Computed values

LaAlSi (I41md, #109) was studied in r2SCAN (remark: metallic, and in good metals electrons carry most of the heat), where its bulk modulus divided by modulus of rigidity equals 1.39, its longitudinal wave speed cL equals 5.85 km/s, its vt equals 3.54 km/s, its average elastic wave velocity vm equals 3.92 km/s, its T_Debye equals 410 K and its minimal lattice thermal conductivity (k_min) equals 0.89 W m-1 K-1.
Ca2Pd6Ge (R-3m, #166) was studied in r2SCAN (remark: metallic, and in good metals electrons carry most of the heat), where its bulk modulus divided by modulus of rigidity equals 3.40, its longitudinal wave speed cL equals 4.45 km/s, its vt equals 2.05 km/s, its average elastic wave velocity vm equals 2.31 km/s, its T_Debye equals 262 K and its minimal lattice thermal conductivity (k_min) equals 0.69 W m-1 K-1.
Within r2SCAN, BaPdSi4 (C2/m) (remark: metallic, and in good metals electrons carry most of the heat) is found to have a bulk modulus divided by modulus of rigidity of 1.35, a longitudinal wave speed cL of 5.18 km/s, a vt of 3.17 km/s, an average elastic wave velocity vm of 3.50 km/s, a T_Debye of 380 K and a minimal lattice thermal conductivity (k_min) of 0.86 W m-1 K-1.
Within r2SCAN, CaLaSn (I4/mmm) (remark: metallic, and in good metals electrons carry most of the heat) is found to have a bulk modulus divided by modulus of rigidity of 1.44, a longitudinal wave speed cL of 4.14 km/s, a vt of 2.49 km/s, an average elastic wave velocity vm of 2.75 km/s, a T_Debye of 255 K and a minimal lattice thermal conductivity (k_min) of 0.49 W m-1 K-1.